{"formula": "LaCu2CmO4", "sg": "R-3m", "case": "temperature: 300, grain: 50", "xc": "Boltzmann equation in the hybrid HSE06", "average phonon linewidth as a percentage of frequency at 300 K from a BTE calculation at the HSE06 level [%]": 3.02, "wave-like tunneling fraction of κL at 300 K from the Boltzmann transport equation with HSE06 [%]": 1.88}
{"formula": "K4MgP14", "sg": "P-1", "case": "temperature: 300", "xc": "Boltzmann equation in the hybrid HSE06", "average phonon linewidth as a percentage of frequency at 300 K from a BTE calculation at the HSE06 level [%]": 9.75}
{"formula": "K2SiS4", "sg": "P-1", "case": "temperature: 300", "xc": "Boltzmann equation in the hybrid HSE06", "average phonon linewidth as a percentage of frequency at 300 K from a BTE calculation at the HSE06 level [%]": 11.51}
{"formula": "sodium hexachlorotitanate", "sg": "P-3m1", "case": "temperature: 300", "xc": "Boltzmann equation in the hybrid HSE06", "average phonon linewidth as a percentage of frequency at 300 K from a BTE calculation at the HSE06 level [%]": 14.30}
{"formula": "Zn2SbI", "sg": "I-42d", "case": "temperature: 300", "xc": "Boltzmann equation in the hybrid HSE06", "average phonon linewidth as a percentage of frequency at 300 K from a BTE calculation at the HSE06 level [%]": 16.23}
{"formula": "Tl2PdAs4Se8", "sg": "P-1", "case": "temperature: 300", "xc": "Boltzmann equation in the hybrid HSE06", "remark": "relaxed again to a c axis 8% longer than its try's", "average phonon linewidth as a percentage of frequency at 300 K from a BTE calculation at the HSE06 level [%]": 9.18}
{"formula": "Ba7PbMn6O20", "sg": "Cm", "case": "temperature: 300", "xc": "Boltzmann equation in the hybrid HSE06", "average phonon linewidth as a percentage of frequency at 300 K from a BTE calculation at the HSE06 level [%]": 2.97, "wave-like tunneling fraction of κL at 300 K from the Boltzmann transport equation with HSE06 [%]": 34.16}
{"formula": "Ba2FeWO6", "sg": "I4/mmm", "case": "temperature: 300", "xc": "Boltzmann equation in the hybrid HSE06", "average phonon linewidth as a percentage of frequency at 300 K from a BTE calculation at the HSE06 level [%]": 2.28, "wave-like tunneling fraction of κL at 300 K from the Boltzmann transport equation with HSE06 [%]": 7.19}
{"formula": "Ca3V2O8", "sg": "C2/c", "case": "temperature: 300", "xc": "Boltzmann equation in the hybrid HSE06", "average phonon linewidth as a percentage of frequency at 300 K from a BTE calculation at the HSE06 level [%]": 8.10}
{"formula": "GaCr(BO3)2", "sg": "R-3", "case": "temperature: 300", "xc": "Boltzmann equation in the hybrid HSE06", "average phonon linewidth as a percentage of frequency at 300 K from a BTE calculation at the HSE06 level [%]": 0.80, "wave-like tunneling fraction of κL at 300 K from the Boltzmann transport equation with HSE06 [%]": 1.32}
{"formula": "Ba4Al6WO16", "sg": "I-4m2", "case": "temperature: 300", "xc": "Boltzmann equation in the hybrid HSE06", "average phonon linewidth as a percentage of frequency at 300 K from a BTE calculation at the HSE06 level [%]": 12.60}
{"formula": "CuPd3O4", "sg": "Pmna", "case": "temperature: 300", "xc": "Boltzmann equation in the hybrid HSE06", "average phonon linewidth as a percentage of frequency at 300 K from a BTE calculation at the HSE06 level [%]": 0.40, "wave-like tunneling fraction of κL at 300 K from the Boltzmann transport equation with HSE06 [%]": 0.00}
{"formula": "beryllium tungstate", "sg": "F-43m", "case": "temperature: 300", "xc": "Boltzmann equation in the hybrid HSE06", "average phonon linewidth as a percentage of frequency at 300 K from a BTE calculation at the HSE06 level [%]": 25.75}
{"formula": "Ni2(SeO3)F2", "sg": "Pnma", "case": "temperature: 300", "xc": "Boltzmann equation in the hybrid HSE06", "average phonon linewidth as a percentage of frequency at 300 K from a BTE calculation at the HSE06 level [%]": 1.68, "wave-like tunneling fraction of κL at 300 K from the Boltzmann transport equation with HSE06 [%]": 6.74}
{"formula": "Cu3NiO4", "sg": "C2/m", "case": "temperature: 300", "xc": "Boltzmann equation in the hybrid HSE06", "average phonon linewidth as a percentage of frequency at 300 K from a BTE calculation at the HSE06 level [%]": 0.67, "wave-like tunneling fraction of κL at 300 K from the Boltzmann transport equation with HSE06 [%]": 0.47}
{"formula": "melilite-type K2CoV2O7", "case": "temperature: 300", "xc": "Boltzmann equation in the hybrid HSE06", "average phonon linewidth as a percentage of frequency at 300 K from a BTE calculation at the HSE06 level [%]": 5.78, "wave-like tunneling fraction of κL at 300 K from the Boltzmann transport equation with HSE06 [%]": 37.18}
{"formula": "NiPd3O4", "sg": "Pnnm", "case": "temperature: 300", "xc": "Boltzmann equation in the hybrid HSE06", "average phonon linewidth as a percentage of frequency at 300 K from a BTE calculation at the HSE06 level [%]": 0.48, "wave-like tunneling fraction of κL at 300 K from the Boltzmann transport equation with HSE06 [%]": 0.60}
{"formula": "Mg2TaVO6", "sg": "R3", "case": "temperature: 300, grain: 50", "xc": "Boltzmann equation in the hybrid HSE06", "average phonon linewidth as a percentage of frequency at 300 K from a BTE calculation at the HSE06 level [%]": 3.20, "wave-like tunneling fraction of κL at 300 K from the Boltzmann transport equation with HSE06 [%]": 13.36}
{"formula": "RbMoBr4", "sg": "P21/c", "case": "temperature: 300", "xc": "Boltzmann equation in the hybrid HSE06", "average phonon linewidth as a percentage of frequency at 300 K from a BTE calculation at the HSE06 level [%]": 9.11}
{"formula": "ZnTcO3", "sg": "R3c", "case": "temperature: 300", "xc": "Boltzmann equation in the hybrid HSE06", "average phonon linewidth as a percentage of frequency at 300 K from a BTE calculation at the HSE06 level [%]": 2.48, "wave-like tunneling fraction of κL at 300 K from the Boltzmann transport equation with HSE06 [%]": 7.02}
{"formula": "GdAlO3 perovskite", "sg": "Pnma", "case": "temperature: 300", "xc": "Boltzmann equation in the hybrid HSE06", "average phonon linewidth as a percentage of frequency at 300 K from a BTE calculation at the HSE06 level [%]": 1.79, "wave-like tunneling fraction of κL at 300 K from the Boltzmann transport equation with HSE06 [%]": 6.47}
{"formula": "GaCrO3", "sg": "R3c", "case": "temperature: 300", "xc": "Boltzmann equation in the hybrid HSE06", "average phonon linewidth as a percentage of frequency at 300 K from a BTE calculation at the HSE06 level [%]": 1.22, "wave-like tunneling fraction of κL at 300 K from the Boltzmann transport equation with HSE06 [%]": 1.84}
{"formula": "YV(BO3)2", "sg": "R-3", "case": "temperature: 300", "xc": "Boltzmann equation in the hybrid HSE06", "average phonon linewidth as a percentage of frequency at 300 K from a BTE calculation at the HSE06 level [%]": 1.37, "wave-like tunneling fraction of κL at 300 K from the Boltzmann transport equation with HSE06 [%]": 3.04}
{"formula": "nickel sesquioxide", "sg": "C2/m", "case": "temperature: 300", "xc": "Boltzmann equation in the hybrid HSE06", "average phonon linewidth as a percentage of frequency at 300 K from a BTE calculation at the HSE06 level [%]": 0.92, "wave-like tunneling fraction of κL at 300 K from the Boltzmann transport equation with HSE06 [%]": 0.91}
{"formula": "PbCdSiS4", "sg": "Ama2", "case": "temperature: 300", "xc": "Boltzmann equation in the hybrid HSE06", "average phonon linewidth as a percentage of frequency at 300 K from a BTE calculation at the HSE06 level [%]": 8.73}
{"formula": "Cs2SnBrCl5", "sg": "I4mm", "case": "temperature: 300", "xc": "Boltzmann equation in the hybrid HSE06", "average phonon linewidth as a percentage of frequency at 300 K from a BTE calculation at the HSE06 level [%]": 14.82}
{"formula": "BaBiCuSe3", "sg": "Pnma", "case": "temperature: 300", "xc": "Boltzmann equation in the hybrid HSE06", "average phonon linewidth as a percentage of frequency at 300 K from a BTE calculation at the HSE06 level [%]": 9.43}
{"formula": "K4ZnMnV4O14", "sg": "P-4", "case": "temperature: 300", "xc": "Boltzmann equation in the hybrid HSE06", "average phonon linewidth as a percentage of frequency at 300 K from a BTE calculation at the HSE06 level [%]": 7.58, "wave-like tunneling fraction of κL at 300 K from the Boltzmann transport equation with HSE06 [%]": 51.06}
{"formula": "Cs6CdIn6Sn6", "sg": "R-3", "case": "temperature: 300", "xc": "Boltzmann equation in the hybrid HSE06", "average phonon linewidth as a percentage of frequency at 300 K from a BTE calculation at the HSE06 level [%]": 8.55}
{"formula": "Ca5VO6", "sg": "C2/m", "xc": "Boltzmann equation in the hybrid HSE06", "average phonon linewidth as a percentage of frequency at 300 K from a BTE calculation at the HSE06 level [%]": 1.46}
{"formula": "Ba2GeO3(TeO3)", "sg": "P212121", "case": "temperature: 300", "xc": "Boltzmann equation in the hybrid HSE06", "average phonon linewidth as a percentage of frequency at 300 K from a BTE calculation at the HSE06 level [%]": 12.91}
{"formula": "CeHfSbO6", "sg": "P312", "case": "temperature: 300", "xc": "Boltzmann equation in the hybrid HSE06", "average phonon linewidth as a percentage of frequency at 300 K from a BTE calculation at the HSE06 level [%]": 1.22, "wave-like tunneling fraction of κL at 300 K from the Boltzmann transport equation with HSE06 [%]": 2.28}